Simulation summary

With PBE, we obtain for Zr_Ti (site 1 of 2) in monoclinic Ti3TaSi8 (Cm, #8) (1-in-6 replacement) a density of electronic states g(E) within roughly 0.4 eV on either side of the Fermi level of 0.338 states/eV per atom.